Computed values

triclinic C11H9ClN4O4 in P-1 was studied in r2SCAN+rVV10, where its nearest-neighbour H–N distance equals 1.02 Å, its nearest-neighbour C–H distance equals 1.08 Å, its nearest-neighbour O–N distance equals 1.23 Å, its nearest-neighbour C–O distance equals 1.25 Å, its nearest-neighbour C–N distance equals 1.31 Å and its dNN(C–C) equals 1.37 Å.